Ag$_2$SnTe$_3$ in Cmc2$_1$, orthorhombic, (100)-oriented surface, thickness t = 13.5 Å | HISS | computed minimum direct band gap: 1.390 eV
YTiPt in P-62m, hexagonal | SevenNet-l3i5 (machine-learned potential) | volume: 20.7 A^3/atom
BaLaSi$_2$ in Cmcm, orthorhombic, (100)-oriented surface, thickness t = 4.6 Å | r2SCAN | γ$_{surf}$: 0.90 J/m2
LaScPd$_6$ in P4/mmm, tetragonal, Au substituting for Pd (AuPd) (next to 8 Pd and 4 Sc), sublattice concentration 1/24 | PBEsol (remark: doubtful) | substitution energy E$_{sub}$: -0.30 eV
Ca4Bi2O in I4/mmm, Cl substituting for O, 1 in 5 | r2SCAN | a: 4.797 Å | unit-cell parameter c: 16.69 Å | average distance from the impurity site to the 4 nearest atoms: 2.657 Å | ΔV$_{atom}$/V$_{atom}$: 3.741 %
Ge3SiC4 in Pm, neutral C vacancy (site 1 of 4), 32-atom cell | optB88-vdW | DOS near E$_F$ (about ±0.4 eV): 0.278 states/eV per atom
TaNb$_{14}$Rh in P4/mmm, tetragonal, neutral Nb monovacancy (VNb) (site 2 of 5), 32-atom cell, μ$_i$ = μ$_i$(pure element) | HSE06 (remark: doubtful: it includes the strain energy of another functional's geometry) | defect formation energy: 2.20 eV
SnGe$_4$Si in P1, triclinic | r2SCAN | a: 4.088 Å | b-axis length: 7.095 Å | unit-cell parameter c: 10.80 Å